DFT (r2SCAN) predicts that a Zn_Si-Cᵢ pair in Si-I (net spin 0 μB at charge 0 and 1 μB at charge -1, in a metastable form at charge 0) (remark: the same atoms are lower as another defect; this method missed its lab check) has a (0/-1) thermodynamic transition level above the valence band edge of 0.37 eV and a (0/-1) thermodynamic transition level below the conduction band edge of 0.41 eV.
optB88-vdW//rev-vdW-DF2 gives SiH3Cl adsorbed on Co/Si-terminated CoSi(100) precovered with 3.2 Me-amd per nm² (1.56 nm² cell, Me-amd: N,N'-dimethylacetamidinate) (remark: the same calculation in rev-vdW-DF2 missed its lab check on clean surfaces; the surface itself rearranges; the layer rearranges into a higher form than its reference, and a lower one may exist; it may split as it lands; the layer has a lower arrangement that the search missed; the clean surface's cell may differ in width) a coverage-induced change in adsorption energy from the clean surface (positive if weaker) of 0.83 eV.
DFT (r2SCAN) gives Hf_Ru substitutional defect in amorphous Ru₇₂B₂₈ (mean over sites) (remark: not checked against measurements; a learned potential made the glass; only 1 site gave a value; sites were chosen for an easy hop of the host's atom) a migration energy for exchange with a neighbouring Ru vacancy of 0.52 eV.
r2SCAN on r2SCAN+rVV10 geometries gives a surface Sn atom (bonded to 5 O, and to F of the adsorbate; 1.5 Å below the adsorbate-free surface's top heavy atom) beside reacted MoF6 (split into F5Mo (on O and Sn) and F (on Sn)) on bare r-SnO₂(110) (rutile phase) (coverage 0.78 per nm²) (remark: other products may be lower) a ground-state q_Bader(Sn) of 2.58 e.
HSE06 on r2SCAN geometries gives an In atom (bonded to 6 O; 3.86 Å from the defect) at interstitial H (charge -1; as a hydroxyl; nearest metals Zn at 2.5 Å, Zn at 2.6 Å, In at 2.7 Å, In at 2.7 Å and In at 2.8 Å) in amorphous In-Zn-O with In:Zn = 5:1 (remark: such values missed their lab check, which had only other elements; a learned potential made the glass; it may ionize in a larger cell; metals trap two of the electrons, and in HSE06 such forms are almost never as stable as charge +1) a C_Q (e²qQ/h) of ¹¹⁵In of 144 MHz.
rev-vdW-DF2 predicts that H₂O_ads + F_ads → HF_ads + OH_ads on mixed Al/Cu-terminated θ-CuAl₂(101) (remark: this method missed its lab check; a lower minimum lies just before the saddle) has an activation barrier from reactants adsorbed at infinite separation of 0.71 eV.
DFT (r2SCAN) gives an As vacancy near the pseudomorphic In₀.₅Al₀.₅As/In₀.₅Ga₀.₅As(001) interface (2.2 Å into the In0.5Al0.5As from interface 1, at a site bonded to 2 Al + 2 In) (remark: one site in one model; the same calculation in HSE06 missed its lab check) a defect effective U parameter centered on charge state 0 of -0.10 eV.
rev-vdW-DF2 predicts that the band of the symmetric C-H stretch of CH2 bonded to C and three Mo (one mode per cell) at the reacting site before the step Et* → CH2=CH2* + H* (earlier: Et is adsorbed alone) on pristine Mo(110) slab (1.1 nm² cell) (remark: such values missed their lab check in r2SCAN+rVV10) has a harmonic frequency ω of 2575 cm-1.